With DFT (PBEsol), we obtain for Ga2LuAlO6 (space group R3) (remark: doubtful) an energy relative to the composition-weighted average of GaAlO₃ and GaLuO₃ in their R3c forms of 34.08 meV/atom.